{"formula": "Cl(0.5 ML, fourfold hollow)/Cu(100) in a c(2×2) structure", "case": "reaction RuO4 → RuO3(Cl)* + O* (insertion of its Ru=O into the surface's bond to Cl, with what it took from the surface in brackets, in which further bonds part too), lateral cell area: 1.01 nm²", "xc": "rev-vdW-DF2//r²SCAN+rVV10", "remark": "r2SCAN+rVV10 missed its lab check on barriers; a higher saddle may lie on the way; the saddle may be that of another motion", "reaction barrier from the adsorbed state [eV]": 1.32, "ETS − E(separated reactants) [eV]": 1.05}
{"formula": "bare TiN(100)", "case": "reaction MoCl5 → MoCl4* + Cl* at a full inhibitor layer of CF3C2H4SH (bound by CF3C2H4SH → C3H4SF3* + ½ H2; 5.6 per nm²), less one molecule per cell,, 1.78 nm² cell", "xc": "optB88-vdW//r²SCAN+rVV10", "remark": "not checked against measurements; its electronic state is in doubt", "reaction barrier from the adsorbed state [eV]": 1.38}